Simulation summary

| Crystal | Space group | Theory | Mean distance from the S site to its 6 nearest neighbours [Å] |
|---|---|---|---|
| Na2SnZrS4 (sodium tin zirconium sulfide) | P2/m | r²SCAN | 2.809 |
| Mg4ZnCdS6 | C2/m | GGA-PBEsol | 2.600 |
| ordered Sr2SBr0.5Cl1.5 | Cm | r²SCAN | 3.059 |
| ordered Mg0.5Hg0.5SnS2 | P2/m | GGA-PBEsol | 2.779 |